trigonal YHBrI (P-3m1), atomically thin sheet, 2-layer by HSE06+D3 -> cleaving energy 0.17 J/m2
monoclinic Pb2Cd2S3Te (Cm), (010) surface, film thickness 6.1 Å by PET-MAD-S 1.6 (machine-learned potential) (remark: doubtful: the cells may differ in a second way, such as a distortion that only some of them made, so their differences needn't come from the stated change) -> surface energy γ 0.31 J/m2
β-vanadia, scandium substitutional on vanadium (Sc_V) (4-fold site), 1-in-8 replacement by r2SCAN+D3(BJ) -> a-axis length 6.269 Å, unit-cell edge length b 3.580 Å, cell length c 7.179 Å, mean distance between the dopant and its 4 nearest neighbours 2.009 Å, relative change in volume per atom 2.574 %
orthorhombic TiWSi (Pnma), magnesium substitutional on titanium (Mg_Ti), 1-in-8 replacement by DFT-HSE06 -> substitutional energy 1.99 eV